First-principles data

formula & system & method & remark & ΔE_elec of the reactant complex vs. separated reactants [kJ/mol] & ΔE_elec of the intermediate (adduct) vs. separated reactants [kJ/mol] & electronic energy ΔE of the product complex referenced to the free reactants [kJ/mol] \\
\hline
scission of the B–O bond in the borosilicate glass model cluster BF2-OSi(OH)3 by aqueous OH⁻ & with 3 extra explicit water molecules and 1 M etchant, via an associative route & ωB97M-V/SMD//B3LYP-D4 & this method missed its lab check & -99.3 & -203.0 & -196.4 \\